1. aqueous cleavage of the Ge-Ge bond of GeH3-GeH3 (a cluster model of germanium) by acid hydrolysis with H3O⁺, extra explicit H2O: 3, etchant: 1 mol/L, pathway: direct, no adduct: LC-ωPBE-D3(BJ)/SMD//B3LYP-D4 (remark: this method missed its lab check; ωB97M-V's barriers for Ge and SiGe are far above those from measured etch rates) Gibbs energy barrier at 25 °C (largest rise from the reactants or any minimum reached first) 201.4 kJ/mol, log10 of the Eyring rate per bond in s⁻¹ (25 °C, 1 mol/L of etchant) -22.5
2. Mo(C6H6)(CO)3* → Mo(cyclo[CCHCHCHCHCH])(CO)3* + H* on Mo(110) with 9.1 CO per nm² adsorbed beforehand, periodic surface cell of 1.75 square nanometres: rev-vdW-DF2 (remark: the barrier may be too high, as the path starts above the reactants' lowest state) C-H distance in the transition state (breaking bond) 1.51 Å, magnitude of the transition state's imaginary frequency (rigid slab) 960 cm-1, net Bader charge on the adsorbate in the transition state -1.60 e, zero-point correction to the forward barrier -0.19 eV
3. clean Co(0001), ordered monolayer of the thiol C11H22S (R-SH → RS* + ½ H2, R = undec-10-enyl), molecules packed at 3.81 per nm², 1 to a cell: rev-vdW-DF2 (remark: this kind of calculation missed its lab check) monolayer thickness (from the uncoated surface's top atom to the molecules', not counting H) 11.3 Å
4. OsAl (Pm-3m), freestanding 0.96-nm-diameter nanowire oriented along the [100] direction, 16 atoms per unit cell, composition Al8Os8: DFT (r2SCAN) (remark: this method missed its lab check on elements' work functions; partly reconstructed from the ideal cut) work function 4.21 eV
5. aqueous cleavage of the Si-N bond of the silicon-rich nitride cluster model Si(SiH3)2(NH2)-NHSiH3 by H3PO4, explicit solvation by 3 further H2O, 1 mol dm⁻³ etchant, by an associative mechanism: PBE0-D3(BJ)/SMD//B3LYP-D4 (remark: this method missed its lab check; no saddle was found, so a constrained structure stands in for it) Gibbs energy of the first transition state relative to the separated reactants (Si-O forms, 25 °C) 16.3 kJ/mol, Gibbs energy of the third transition state relative to the separated reactants (Si-N breaks, 25 °C) -13.0 kJ/mol
6. wurtzite CdS, Pb-on-Cd substitution (Pb_Cd): r2SCAN+rVV10 with HSE06 band edges zero phonon line (electron capture at charge +1) 1.38 eV, relaxation energy (electron capture at charge +1) 0.36 eV, mean phonon energy (electron capture at charge +1) 33 meV, lower bound on the Huang Rhys factor (electron capture at charge +1) 11.0, classical barrier to nonradiative capture (electron capture at charge +1) 0.72 eV, emission width at 300 K (electron capture at charge +1) 0.34 eV
7. non-crystalline In–Ga–Zn oxide with [In]:[Ga]:[Zn] = 4:1:1, In atom (neighbours O at 2.05, 2.09 and 2.14 Å; nearest metal Zn at 3.14 Å; 1.86 Å from the defect) with the most spin in its sphere at an O vacancy with one H 4.2 Å away (charge 0; as H on metal; the missing O was bonded to 1 In and 2 Ga; the metals nearest to the vacant site are In at 1.9 Å, Zn at 2.0 Å, In at 2.4 Å, In at 2.5 Å and Ga at 3.4 Å): LAK on r2SCAN geometries (remark: not checked against measurements; a learned potential made the glass; the structure isn't a minimum in HSE06; the isotropic part lacks core polarization; this form is never the stable one in HSE06) isotropic ¹¹⁵In hyperfine coupling 3576 MHz, principal ¹¹⁵In hyperfine value (smallest in size) 3473 MHz, principal ¹¹⁵In hyperfine value (middle in size) 3480 MHz, principal ¹¹⁵In hyperfine value (largest in size) 3775 MHz
8. thermal atomic layer deposition of Ni2Al3 on the Al-terminated Ni2Al3(10-11) surface from Ni(CH2CHCH2)Cp, followed by Al(CH3)2Cl and then H2, doses: 10 Pa for 2 s then 100 Pa for 10 s then 100 Pa for 10 s, with 5 s purges: a mean-field microkinetic model on rev-vdW-DF2 (worse than guessing on published processes) (remark: this model missed its lab check; growth from the precursor alone may be false; the model has no sink for the precursor's carbon, so any that stays limits growth; no growth of Ni2Al3, with solid C favoured; that may be false, as this functional puts deposition too far uphill) net Al growth per cycle (100 °C) 0.00 atoms/nm², net Ni growth per cycle (100 °C) 0.00 atoms/nm², net Al growth per cycle (200 °C) 0.0091 atoms/nm², net Ni growth per cycle (200 °C) 0.0058 atoms/nm²
9. the gas-phase protolysis W(OH)Br4 + H2O → W(OH)2Br3 + HBr: transition-state theory with Eckart tunneling on PBE0-D3(BJ)//ωB97X-D3(BJ) (remark: the same calculation in ωB97M-V missed its lab check on rates; strong spin-orbit coupling is left out) log10 of the rate constant in cm³ molecule⁻¹ s⁻¹ (100 °C, high-pressure limit) -14.8, log10 of the rate constant in cm³ molecule⁻¹ s⁻¹ (200 °C, high-pressure limit) -14.6, log10 of the rate constant in cm³ molecule⁻¹ s⁻¹ (300 °C, high-pressure limit) -14.4, log10 of the rate constant in cm³ molecule⁻¹ s⁻¹ (400 °C, high-pressure limit) -14.3
10. clean W(110), ordered monolayer of the amine C6H7N (R-NH2 → RNH2*, R = phenyl), molecules packed at 3.54 per nm², 1 to a cell: BEEF-vdW on rev-vdW-DF2 geometries (remark: this kind of calculation missed its lab check; such changes were mostly too negative; a ring has leant over, and binds through its carbons) change in work function on coating -1.83 eV
11. (101) surface of α-cristobalite SiO2 with 4.9 Q³ silanols/nm², band of the O-H stretch of hydrogen-bonded OH bonded to Si (the lower in wavenumber of 2 such; one mode per cell) at the reacting site after the step Hf-O-H* + GaMe3 → Hf-O-GaMe2* + CH4 (earlier: HfCl4 binds at O-H and loses Cl as HCl, then H2O replaces the grafted group's Cl with OH, releasing HCl (three times)), slab model with a cell area of 1.6 nm²: DFT (PBEsol) (remark: the product may have lower forms) mean length of the stretching bonds 1.019 Å
12. bare rutile TiO2(110), ordered monolayer of the amine C10H6F17N (R-NH2 → RNH2*, R = 1H,1H,2H,2H-perfluorodecyl), molecules packed at 3.49 per nm², 2 to a cell: BEEF-vdW on rev-vdW-DF2 geometries (remark: this kind of calculation missed its lab check; sensitive to the slab's thickness; such changes were mostly too negative) change in work function on coating (the step in the vacuum level, with no band bending) -0.70 eV
13. In-Ga-O in the amorphous phase (In:Ga at. ratio 1:5), Ga atom (with a share of the trapped electrons; neighbours O at 1.82, 1.92 and 2.02 Å; nearest metal Ga at 2.56 Å; 1.54 Å from the defect) at an O vacancy (charge 0; the missing O was bonded to 3 Ga; nearest metals Ga at 1.5 Å, Ga at 1.8 Å, Ga at 2.4 Å, Ga at 2.9 Å and In at 3.6 Å): DFT (r2SCAN) (remark: a learned potential made the glass) gain of s electrons in the atom's sphere (relative to the same atom without the defect) 0.10
14. single adatom of Zn at a step of type A (square microfacet) on Os(0001): transition-state theory on r2SCAN+rVV10 (remark: this method missed its lab check on barriers; only a scale, as the barrier is under 3 kT) rate per path of hopping on the terrace (250 °C) 2.1e+11 s⁻¹, rate per path of hopping on the terrace (400 °C) 3.5e+11 s⁻¹
15. interfacial N dangling bond backed by two Si and one Ga, with H added, in Si3N4 on the polar faces of GaN, GaN(0001)/a-Si3N4, Ga face, interface 1, distance 1.3 Å into a-Si3N4: HISS (remark: one site in one model; a lower structure may be missing; not checked against measurements) binding energy (positive if bound) relative to a free H atom (Fermi level at mid-gap of GaN) 4.02 eV, binding energy (positive if bound) relative to a free H atom (Fermi level at the CBM of GaN) 1.99 eV
16. clean InN(10-10) surface, reaction SiH4(g) → SiH3* + H* (dissociative adsorption; SiH3 goes to the In atom and H to the N atom) at two top atoms that face each other across a trough (bare In and bare N), 1.61 nm² simulation cell: transition-state theory on HSE06-D3(BJ)//r2SCAN+rVV10 (remark: r2SCAN+rVV10 missed its lab check on barriers; a lower path may exist) log10 of the rate of crossing the barrier in s⁻¹ (from the gas at 1 Torr, per free site, 400 °C) 4.2, log10 of the rate of crossing the barrier in s⁻¹ (from the gas at 1 Torr, per free site, 550 °C) 4.1, log10 of the rate of crossing the barrier in s⁻¹ (from the gas at 1 Torr, per free site, 700 °C) 4.0, log10 of the rate constant of crossing the barrier in s⁻¹ (from the adsorbed state, 400 °C) 9.7, log10 of the rate constant of crossing the barrier in s⁻¹ (from the adsorbed state, 550 °C) 10.2, log10 of the rate constant of crossing the barrier in s⁻¹ (from the adsorbed state, 700 °C) 10.6
17. single adatom of Bi at a step of type A (square microfacet) on Cu(111): transition-state theory on r2SCAN+rVV10 (remark: this method missed its lab check on barriers) rate per path of hopping along the step's foot (25 °C) 6.9e+07 s⁻¹, rate per path of hopping along the step's foot (100 °C) 5.2e+08 s⁻¹, rate per path of hopping along the step's foot (250 °C) 5.2e+09 s⁻¹, rate per path of hopping along the step's foot (400 °C) 1.9e+10 s⁻¹
18. O-vacancy–2H complex near the interface of a HfO2 overlayer on Si(001), depth 6.5 Å into a-HfO2 above interface 1, the upper Si(001) face: hybrid DFT (HSE06) (remark: one site in one model; shallow levels aren't counted) stable charge with the Fermi level at the VBM of Si 2 e, stable charge with the Fermi level at the CBM of Si 0.00 e
19. amorphous SiO2 with one OH group to six Si (modelled as Si36O75H6), reaction Si-OH + H2S → Si-SH + H2O of one molecule with one Si-OH bond, at one 1.62 Å bond picked as typical, with the attacked Si bonded to 4 O, and the leaving O to 1 H and 1 Si at an angle of 114° to the bond, at the transition state: r2SCAN+rVV10 (remark: the glass is a bond-switching model; the highest of 2 saddles) imaginary wavenumber with the rest of the glass held still 130 cm-1, distance from the attacked Si to the leaving O 2.30 Å, distance from the attacked Si to the molecule's S 2.18 Å, distance from the molecule's S to the transferred H 2.39 Å, distance from the leaving O to the transferred H 0.97 Å
20. HfSiO4 (I41/amd), P on Si's site next to Ti on Hf's site, charge -2, C1 symmetry: RPBE at r2SCAN's lattice mean distance from P to 3 O neighbours (for the defect's P) 1.585 Å
21. Si(110), with one H on each top Si atom, then modified (added H: 6.4 per nm²), recoil ejection of SiH3 from the surface, kick along the outward normal to the group SiH3 as a whole, which has 1 Si-Si bond to the surface and whose Si lies 1.36 Å below the highest atom, 1.25 nm² cell at 0 K: DFT (r2SCAN) length of its Si-Si bond to the surface (before the kick) 2.34 Å, mean Si-H bond length within the group (before the kick) 1.49 Å, total Bader charge of the group (before the kick) 0.04 e
22. bare Ta(110), ordered monolayer of the phosphonic acid C6H7O3P (R-PO(OH)2 → RPO3H* + ½ H2, R = phenyl), 3.72 molecules per nm², 2 per cell: r2SCAN+rVV10 on rev-vdW-DF2 geometries (remark: not checked against measurements; a ring has leant over, and binds through its carbons) reaction energy per molecule (from the uncoated surface and the gas, negative if favourable) -4.51 eV
23. iron on the indium site near the interface of a-HfO2 on a-In3GaZn2O8, 0.7 Å deep in the a-In3GaZn2O8 layer measured from interface 2, bonded to 6 O: DFT (r2SCAN) (remark: one site in one model; includes a wider rearrangement of the stack) effective correlation energy U (charge 0) 1.20 eV
24. amorphous hydrogenated carbon (a-C:H) containing 36 at.% hydrogen (C96H54 model), reaction C-C + HBr → C-Br + H-C of one molecule with one C-C bond, at one 1.57 Å bond picked as typical, with the attacked C bonded to 1 H and 3 C, and the leaving C to 4 C at angles of 98°, 104° and 121° to the bond, before the molecule comes: r2SCAN+rVV10 (remark: the glass is a bond-switching model) Bader charge of the attacked C 0.02 e, Bader charge of the leaving C 0.00 e